Computed values

Crystal  System  Theory  Remark  Result
two-atom system of uncharged Sr and Sn in free space  lowest-energy spin-unrestricted solution found  scalar-relativistic MP2  unlike r2SCAN's  net number of unpaired electrons at 0.5 Å 6; net number of unpaired electrons at 0.7 Å 0.00
the gas-phase ion-pair formation e⁻ + HfOI2 → HfOI⁺ + I⁻ + e⁻  -  PBE0-D3(BJ)//ωB97X-D3(BJ)  not checked against measurements  reaction threshold energy from thermochemistry at 0 K 8.07 eV
gas-phase dissociation NHMe → NMe + H  parent molecule: methylaminyl radical  ωB97M-V//ωB97X-D3(BJ)  not checked against measurements  BDE at 0 K 3.57 eV
Langmuir–Hinshelwood step Al(CH3CH(CH2)CH3)* + H* → Al* + CH3CH(CH3)CH3* on NiAl(110) (Al/Ni termination)  -  harmonic transition-state theory on optB88-vdW//rev-vdW-DF2  the same calculation in rev-vdW-DF2 missed its lab check on barriers  log10 of the forward reaction rate per site in s⁻¹ at unit coverages and 200 °C -5.4; log10 of the forward reaction rate per site in s⁻¹ at unit coverages and 300 °C -2.1; log10 of the forward reaction rate per site in s⁻¹ at unit coverages and 400 °C 0.2; common logarithm of the rate constant of the back reaction in s⁻¹ per site, at 300 °C and unit coverages 1.8
an isolated pair of neutral He and B atoms  lowest electronic state found, head-on collision, by centre-of-mass energy  scalar-relativistic PBE0  not checked against measurements  distance of closest approach r0 at E = 1000 eV 0.0921 angstrom
layered hexagonal AlN doped with 8.33 cat% In, held flat  in-plane lattice fixed to that of wurtzite (0001) at -1% biaxial strain, one Al44In4N48 special quasirandom structure  r²SCAN+rVV10  -  volume per cation site 19.18 Å3; c/a lattice parameter ratio 1.477; σ∥ (mean in-plane stress, tensile positive) -40.1 GPa
pristine MgO(100)  intact adsorbed SiMe3(NMe2), adsorbed at a surface density of 0.71 × 10¹⁴ per cm²  r²SCAN on r²SCAN+rVV10 geometries  -  ΔE_vac relative to the adsorbate-free surface -0.43 eV
Zn/W co-substituted ZrO2 (monoclinic, P21/c) with cation fractions of 3.12% and 3.12%, respectively  zero external stress, random alloy modelled by one Zr30ZnWO64 SQS  DFT (LDA)  not checked against measurements  average high-frequency dielectric constant ε∞ 5.39
the gas-phase reaction BCpCl2 → BCpCl + Cl  -  a collision-limit estimate on ωB97M-V//PBE0-D3(BJ)  not checked against measurements  log₁₀ of the upper-bound high-pressure-limit rate coefficient in s⁻¹ at 200 °C -37.2; log₁₀ of the upper-bound high-pressure-limit rate coefficient in s⁻¹ at 300 °C -27.8; log₁₀ of the upper-bound high-pressure-limit rate coefficient in s⁻¹ at 400 °C -21.1
Al(Me-amd)Cl2(a) → AlCl2(a) + Me-amd(a) over Al3Sc(111) with Al/Sc termination  Me-amd: N,N'-dimethylacetamidinate  RPBE//rev-vdW-DF2  this method puts whole depositions too far uphill; a pose with a barely broken bond is lower  energy change of the surface reaction, each species adsorbed on its own 0.27 eV
dissociation of adsorbed RhCl3 into adsorbed RhCl2 and an adsorbed Cl atom on Si-terminated MnP-type RhSi(011) (axes b < a < c)  -  optB88-vdW//rev-vdW-DF2  the same calculation in rev-vdW-DF2 missed its lab check; the barrier may be too low, as DFT didn't follow the whole path; it probably has a faster way to split  activation barrier relative to the adsorbed reactant 0.39 eV; TS energy vs. gas-phase reactant -4.44 eV
thermal IrSi ALD on Si-terminated IrSi(011) (cell with b < a < c) with Ir(Me-AMD)(CO)2 as precursor and Si2H6 as the subsequent co-reactant  doses: 10 Pa for 2 s then 100 Pa for 10 s, with 5 s purges, Me-amd: N,N'-dimethylacetamidinate  a mean-field microkinetic model on RPBE//rev-vdW-DF2 (worse than guessing on published processes)  this model missed its lab check; growth from the precursor alone may be false; the precursor already loosens a ligand as it lands; the model has no sink for the precursor's carbon, so any that stays limits growth; no growth of IrSi, with solid SiC favoured; that may be false, as this functional puts deposition too far uphill  net GPC (Ir, 100 °C) 0.00 atoms/nm²; net GPC (Si, 100 °C) 0.00 atoms/nm²